First-principles data

- perovskite PbTiO3, (001) film at 0% biaxial strain, space group Amm2, pseudocubic axes a ≤ b: PBEsol on r2SCAN+rVV10 geometries (remark: not checked against measurements) average lead Born charge along a 3.73 e, average Born dynamical charge of Pb along b 3.73 e, average c-axis Born charge of lead 3.80 e, average titanium Born charge along a 5.90 e, average Born dynamical charge of Ti along b 5.90 e, average c-axis Born charge of titanium 6.43 e
- (Pb + Ta)-doped rutile TiO2 (8-f.u. cell, Ti sites substituted with 1 Pb and 2 Ta), lowest-energy config. found, stress = 0, SG Cm, ideal rutile axes, a ≤ b: PBEsol on r2SCAN+rVV10 geometries (remark: not checked against measurements) average lead Born charge along a 3.35 e, average Born dynamical charge of Pb along b 3.35 e, average c-axis Born charge of lead 4.57 e, average oxygen Born charge along a -2.62 e, average Born dynamical charge of O along b -2.62 e, average c-axis Born charge of oxygen -3.24 e
- layered perovskite Sr2TiO4 (Ruddlesden-Popper type) with Pb occupying 4 of the Sr sites in every 4 formula units, lowest arrangement found, stress-free, space group P21/m, the ideal Ruddlesden-Popper cell's axes a ≤ b: PBEsol on r2SCAN+rVV10 geometries (remark: not checked against measurements) average lead Born charge along a 3.79 e, average Born dynamical charge of Pb along b 2.86 e, average c-axis Born charge of lead 2.81 e, average strontium Born charge along a 2.39 e, average Born dynamical charge of Sr along b 2.39 e, average c-axis Born charge of strontium 3.34 e